1. non-crystalline HfO₂ with 6.7 surface OH groups per square nanometer, tris(methylcyclopentadienyl)yttrium adsorbed on a full inhibitor layer of (dimethylamino)trimethylsilane (bound by SiMe3(NMe2) + H* → SiC3H9* + C2H7N; 2.5 per nm²), simulation cell cross-section 1.19 nm²: rev-vdW-DF2//r2SCAN+rVV10 (remark: not checked against measurements; one patch of a glass that a learned potential made) molecular adsorption energy (negative if bound) -0.75 eV